Within DFT-r2SCAN, Ti4WN4 (I4/m) is found to have a B0 of 287 GPa.

Within DFT-r2SCAN, Sb2 Sc3 Te1 (I4/mmm) is found to have a mass per unit volume of 5.50 g/cm3, an E_compound − E_competing phases of 23 meV per atom, an energy of cohesion of 4.44 eV per atom and a D(EF) of 0.36 per eV per atom.